Calculated properties

wurtzite Ga0.75Sc0.25N with Gd on 2.08% of the cation sites, stress-free, one quasi-random Ga35Sc12GdN48 cell, single domain by DFT-r2SCAN (remark: not checked against measurements) => C11 291 GPa, C12 136 GPa, C13 117 GPa, C33 260 GPa, C44 78 GPa
gas-phase dissociative ionization e⁻ + Hf(MeCp)Me → HfMe + MeCp⁺ + 2 e⁻ by PBE0-D3(BJ)//ωB97X-D3(BJ) (remark: not checked against measurements; a ground state's spin is unsure) => thermodynamic threshold (T = 0 K) 12.22 eV
bare Ir(111), C atom (in C2H6NSi; bonded to 3 H and N; one of 2 alike) of reacted SiH3(NMe2) (split into C2H6NSi (on Ir) and 3 × H (on Ir)), coverage 0.98 per nm² by r²SCAN ΔSCF on r²SCAN+rVV10 geometries (remark: its lab check passed, but had no case like this; other products may be lower; the hole is probably overscreened in this small cell; a charge-transfer final state, so the main line may lie higher) => C 1s binding energy (referenced to the Fermi level, calibrated to one measured line) 285.96 eV
loss of one N(CH₃)₂ ligand from Al(N(CH₃)₂)2(Me-amd)* to give Al(N(CH₃)₂)(Me-amd)* + N(CH₃)₂* on IrAl(110) (Al/Ir-terminated), Me-amd: N,N'-dimethylacetamidinate by harmonic transition-state theory on r²SCAN+rVV10//rev-vdW-DF2 (remark: the same calculation in rev-vdW-DF2 missed its lab check on barriers) => log10 of the forward rate constant in s⁻¹ at 200 °C 5.0, log10 of the forward rate constant in s⁻¹ at 300 °C 6.9, log10 of the forward rate constant in s⁻¹ at 400 °C 8.1, log10(k_rev/s⁻¹) at 300 °C, per site at unit coverages 1.1, log10 of the reactive sticking probability at 300 °C 0.0
indium zinc oxide (amorphous, 1 In per 3 Zn), O atom (neighbours Zn at 1.95 Å (which has 5 O), Zn at 1.96 Å (4 O), Zn at 1.97 Å (5 O), Zn at 1.97 Å (4 O)), defect-free quenched configuration #2, spectral broadening 1 eV, measured ZnO peak used as the energy calibration standard by r²SCAN with half a core hole (remark: such values missed their lab check; a learned potential made the glass) => O K-edge absorption threshold (taken at a cross-section of 0.25 Mb) 532.17 eV, spectral centroid E_c of the oxygen K-edge absorption in the range 528 to 548 eV 539.02 eV, O K-edge XANES peak energy (peak 1 of 2) 537.2 eV, O K-edge photoabsorption peak location (no. 2 of 2) 543.4 eV
bare W(110), ordered monolayer of the thiol C2H6S (R-SH → RS* + ½ H2, R = ethyl) by BEEF-vdW on rev-vdW-DF2 geometries (remark: not checked against measurements; a small difference, which magnifies errors) => reaction energy per additional molecule as coverage goes from 3.54 to 4.04 nm⁻² (negative if favourable) -1.7 eV, reaction energy per additional molecule as coverage goes from 4.04 to 4.72 nm⁻² (negative if favourable) -2.0 eV
amorphous SiO2 with 4.1 OH per nm², bis(ethylcyclopentadienyl)ruthenium adsorbed on a full inhibitor layer of pivalic acid (bound by tBuCOOH + OH* → C5H9O2* + H2O; 2.8 per nm²), 1.45 nm² cell, gas at 10 Pa by transition-state theory on optB88-vdW//r²SCAN+rVV10 (remark: not checked against measurements; one patch of a glass that a learned potential made; the slab has a lower form; with estimated vibrations) => log10(θ) at adsorption-desorption equilibrium for the intact molecule, 250 °C, reactions ignored -6.1
rutile SnO2 in P42/mnm, Ga on Sn's site next to Nb on Sn's site, charge 0, atom: O with 1 Nb at 1.92 Å, 1 Sn at 2.09 Å and 1 Ga at 2.17 Å, 1.9 Å from the defect by PBEsol ΔSCF on r²SCAN geometries (remark: such values missed their lab check) => O 1s BE shift vs. pristine crystal -0.04 eV
free-standing ZrO₂ slab (parent phase: tetragonal P42/nmc, orientation: (101), cation layers: 6), La in the cation layer nearest the surface, 2 La-for-Zr substitution and 1 missing O per 45 Å² cell, nothing adsorbed, axes of the 3.6 × 3.6 × 5.2 Å cell by LDA on r²SCAN+rVV10 geometries (remark: not checked against measurements) => dopant solution energy (source: hexagonal La₂O₃, sink: monoclinic ZrO₂) -1.052 eV per La, change in E_vac(dopant side) − E_vac(far side) due to doping -0.44 eV
P21/c-phase Hf₀.₅Zr₀.₅O₂ with 6.25% of the cation sites taken by Ga and 3.12% of the anion sites taken by F, 0 GPa, Hf₁₅Zr₁₅Ga₂O₆₂F₂ quasirandom supercell, single configuration by DFT-HSE06 (remark: not checked against measurements) => calculated band gap (counting any defect levels) 5.44 eV
amorphous HfO₂ surface with an OH density of 6.7 nm⁻², reaction Hf(NO3)4 → Hf(NO3)3* + NO3*, A = 1.19 nm², P = 10 Pa by transition-state theory on HSE06-D3(BJ)//r²SCAN+rVV10 (remark: r2SCAN+rVV10 missed its lab check on sticking probabilities; a higher saddle may lie on the way; a lower, reacted state exists; one patch of a glass that a learned potential made; the product can fall back, so it assumes a further step that takes 1 s) => log10 of the net rate per site in s⁻¹ at 150 °C, ignoring competing reactions 3.8, log10 of the net rate per site in s⁻¹ at 250 °C, ignoring competing reactions 3.4, log10 of the net rate per site in s⁻¹ at 350 °C, ignoring competing reactions 3.0, log10 of the net rate per site in s⁻¹ at 450 °C, ignoring competing reactions 2.4
orthorhombic TiPtSi in Pnma, orthorhombic, geometry optimized at the r²SCAN level, axis convention b < a < c by r²SCAN with spin–orbit coupling + Boltzmann transport with a constant mean free path (remark: the same calculation in r2SCAN missed its lab check; a component's sign depends on the scattering that is assumed) => low-field Hall coefficient R_0 for H ∥ a at T = 295 K 3.62 ×10⁻¹⁰ m³/C, low-field ordinary Hall constant at 295 K for a field applied along the b direction (positive if hole-like) 95.0 ×10⁻¹⁰ m³/C, low-field ordinary R_H (295 K, H ∥ c) 44.1 ×10⁻¹⁰ m³/C, ordinary R_H at 295 K (low-field limit, directional average, negative if electron-like) 47.6 ×10⁻¹⁰ m³/C